Calculated properties

According to HISS+SOC, monoclinic Cu2CdGeS2Se2 (space group C2, #5) has a volume of 21.4 Å³/atom. At the DFT-r2SCAN level, cubic Cs2SiH6 (space group Fm-3m, #225) shows a lowest optical phonon at the zone centre (negative if imaginary) of 68.50 cm⁻¹. At the DFT-HSE06 level, cubic CrPdFe4 (space group F-43m, #216) shows a volume of 14.0 Å³/atom. At the SevenNet-l3i5 (machine-learned potential) level, cubic Mn8CN (space group Fm-3m, #225) shows a bulk modulus of 129 GPa. At the DFT-HSE06 level, tetragonal TaNi (space group P4/mmm, #123) (at the lattice parameters of TaPt) shows a density of states within about 0.2 eV of the Fermi level of 0.709 states/eV per atom, a spin polarisation near the Fermi level of 0.40 % and a largest spin moment on one atom of 0.670 μB. At the MACE-MPA-0 (machine-learned potential) level, tetragonal Hf3Pd2 (space group I4/mmm, #139) shows a volume of 19.2 Å³/atom. At the r2SCAN+D3(BJ)-ATM level, Cu2HgSnSe3Te (space group Cm) shows a density of states within about 0.2 eV of the Fermi level of 0.050 states/eV per atom. At the MS1 level, triclinic Sc2SnSi3O11 (space group P1, #1) (remark: doubtful: it includes the strain energy of another functional's geometry) shows an energy of formation of -2.76 eV/atom.